r²SCAN gives the V-Cr compound V4Cr3 (space group R-3m) a bandwidth of hyperbolic dispersion of 0.00 eV and an interband ε_2 averaged over 800–2500 nm of 44.
r²SCAN gives the Sc-Zr-Ga compound ScZrGa6 (space group P4/mmm) a bandwidth of hyperbolic dispersion of 0.00 eV and an interband ε_2 averaged over 800–2500 nm of 37.
r²SCAN gives Ta5Mo3 (space group P2/m) a bandwidth of hyperbolic dispersion of 0.00 eV and an interband ε_2 averaged over 800–2500 nm of 40.
r²SCAN predicts that the Gd-Ni-Al compound GdNiAl (space group P-62m) has a bandwidth of hyperbolic dispersion of 0.00 eV and an interband ε_2 averaged over 800–2500 nm of 38.
r²SCAN+rVV10 gives scandium telluride (ScTe5) (space group Cmcm) a bandwidth of hyperbolic dispersion of 1.14 eV and an interband ε_2 averaged over 800–2500 nm of 21.
r²SCAN predicts that the Ba-Mg-Pt-Zn compound BaMgPtZn2 (space group Imm2) has a bandwidth of hyperbolic dispersion of 0.00 eV and an interband ε_2 averaged over 800–2500 nm of 48.
r²SCAN gives the Ca-Ir-Zn-Sn compound Ca2Ir2ZnSn3 (space group Cm) a bandwidth of hyperbolic dispersion of 0.00 eV and an interband ε_2 averaged over 800–2500 nm of 29.
r²SCAN gives CaPtZn (space group P-62m) a bandwidth of hyperbolic dispersion of 0.00 eV and an interband ε_2 averaged over 800–2500 nm of 35.
r²SCAN gives the Y-Mg-Au compound YMg9Au3 (space group C2/m) a bandwidth of hyperbolic dispersion of 0.00 eV and an interband ε_2 averaged over 800–2500 nm of 46.
r²SCAN gives MgZr (space group P4/nmm) a bandwidth of hyperbolic dispersion of 0.00 eV and an interband ε_2 averaged over 800–2500 nm of 39.
r²SCAN predicts that the Y-Mg-Cu compound Y2Mg3Cu9 (space group C222) has a bandwidth of hyperbolic dispersion of 0.00 eV and an interband ε_2 averaged over 800–2500 nm of 44.
r²SCAN gives Ca2ScAg3 (space group P4/mmm) a bandwidth of hyperbolic dispersion of 0.00 eV and an interband ε_2 averaged over 800–2500 nm of 27.
r²SCAN predicts that the La-In-Bi compound La6InBi (space group P4/mmm) has a bandwidth of hyperbolic dispersion of 0.00 eV and an interband ε_2 averaged over 800–2500 nm of 46.
r²SCAN predicts that Mn5Fe3 (space group Cmmm) has a bandwidth of hyperbolic dispersion of 0.00 eV and an interband ε_2 averaged over 800–2500 nm of 37.
r²SCAN predicts that barium nickel palladium germanide (BaNiPdGe2) (space group I-4m2) has a bandwidth of hyperbolic dispersion of 0.00 eV and an interband ε_2 averaged over 800–2500 nm of 18.
r²SCAN predicts that the Ca-Pd-Cu compound Ca2PdCu2 (space group Immm) has a bandwidth of hyperbolic dispersion of 0.00 eV and an interband ε_2 averaged over 800–2500 nm of 25.
r²SCAN+rVV10 predicts that the Ba-Ca-Zn compound BaCaZn (space group P4/nmm) has a bandwidth of hyperbolic dispersion of 0.00 eV and an interband ε_2 averaged over 800–2500 nm of 30.
r²SCAN predicts that the Sr-Ca-Cu compound SrCaCu (space group Cmcm) has a bandwidth of hyperbolic dispersion of 0.00 eV and an interband ε_2 averaged over 800–2500 nm of 25.
r²SCAN predicts that magnesium zirconium sulfide (MgZr2S4) (space group P2/m) has a bandwidth of hyperbolic dispersion of 1.19 eV and an interband ε_2 averaged over 800–2500 nm of 4.0.
r²SCAN gives strontium zinc gallium silicide (Sr2Zn4Ga3Si) (space group P-4m2) a bandwidth of hyperbolic dispersion of 0.00 eV and an interband ε_2 averaged over 800–2500 nm of 27.
r²SCAN predicts that the Y-Pt-Sn compound Y4Pt3Sn (space group Pmm2) has a bandwidth of hyperbolic dispersion of 0.00 eV and an interband ε_2 averaged over 800–2500 nm of 26.
r²SCAN predicts that HfZr2NbO (space group P4/mmm) has a bandwidth of hyperbolic dispersion of 0.00 eV and an interband ε_2 averaged over 800–2500 nm of 42.
r²SCAN predicts that CaCuBN (space group P4/nmm) has a bandwidth of hyperbolic dispersion of 0.31 eV and an interband ε_2 averaged over 800–2500 nm of 17.
r²SCAN predicts that CaPdAl5 (space group P4/mmm) has a bandwidth of hyperbolic dispersion of 0.00 eV and an interband ε_2 averaged over 800–2500 nm of 25.
r²SCAN predicts that the Ba-Pd-In-Sn compound Ba2Pd3InSn4 (space group P-4m2) has a bandwidth of hyperbolic dispersion of 0.00 eV and an interband ε_2 averaged over 800–2500 nm of 31.
r²SCAN predicts that Mg4AgZn (space group I422) has a bandwidth of hyperbolic dispersion of 0.00 eV and an interband ε_2 averaged over 800–2500 nm of 66.
r²SCAN gives the Ag-Ga compound AgGa (space group P-6m2) a bandwidth of hyperbolic dispersion of 0.00 eV and an interband ε_2 averaged over 800–2500 nm of 53.
r²SCAN gives the Sc-Hf-Zn compound Sc3HfZn2 (space group P4/mmm) a bandwidth of hyperbolic dispersion of 0.00 eV and an interband ε_2 averaged over 800–2500 nm of 28.
r²SCAN gives the Y-Pt-Al compound YPt4Al3 (space group R-3m) a bandwidth of hyperbolic dispersion of 0.00 eV and an interband ε_2 averaged over 800–2500 nm of 38.
r²SCAN gives Mg7Ga2Al2 (space group C2/m) a bandwidth of hyperbolic dispersion of 0.00 eV and an interband ε_2 averaged over 800–2500 nm of 81.
r²SCAN gives the Sr-Mg-Zn-Al compound SrMgZnAl2 (space group Imm2) a bandwidth of hyperbolic dispersion of 0.00 eV and an interband ε_2 averaged over 800–2500 nm of 19.
r²SCAN gives the Sr-Pd-Cu compound Sr2Pd2Cu15 (space group R-3m) a bandwidth of hyperbolic dispersion of 0.00 eV and an interband ε_2 averaged over 800–2500 nm of 35.